We ran DFT (PBEsol) on Pb2Zn4S5Se (R3m) (on the lattice of Hg2Zn4S5Se) and found that its lowest optical phonon at the zone centre (negative if imaginary) is -46.31 cm⁻¹.